First-principles data

According to ωB97X-D3(BJ), gaseous BeF2⁻ (doublet, anion of: beryllium difluoride) (remark: the ion is at best metastable) has a charge on the Be atom from Hirshfeld population analysis (HPA) of -0.24 e, a net charge on each F atom from Hirshfeld population analysis of -0.38 e, an unpaired spin population on beryllium from Hirshfeld analysis of 0.90 and a Hirshfeld atomic spin population of each F of 0.05.
At the ωB97X-D3(BJ) level, gaseous BeMe (name: methylberyllium) shows a charge on the Be atom from Hirshfeld population analysis (HPA) of 0.21 e, a charge on the methyl ligand from Hirshfeld population analysis of -0.21 e, an unpaired spin population on beryllium from Hirshfeld analysis of 0.91 and a Hirshfeld spin population on the methyl ligand of 0.10.
According to ωB97X-D3(BJ), gaseous BeS⁻ (doublet, anion of: beryllium monosulfide) has a charge on the Be atom from Hirshfeld population analysis (HPA) of -0.22 e, a charge on the S atom from Hirshfeld population analysis (HPA) of -0.78 e, an unpaired spin population on beryllium from Hirshfeld analysis of 0.94 and an unpaired spin population on sulfur from Hirshfeld analysis of 0.07.
At the ωB97X-D3(BJ) level, gaseous BeBr2⁻ (doublet, anion of: beryllium dibromide) shows a charge on the Be atom from Hirshfeld population analysis (HPA) of -0.16 e, a net charge on each Br atom from Hirshfeld population analysis of -0.42 e, an unpaired spin population on beryllium from Hirshfeld analysis of 0.81 and a Hirshfeld atomic spin population of each Br of 0.10.